Computed values

DFT-PBEsol predicts that YSc2Al2N5 [C2/m] (remark: doubtful: the cell and its end members may not have kept one structure) has a ΔH_mix relative to YSc4N5 (I4/m) and YAl4N5 (I4/m) of 67.51 meV atom⁻¹.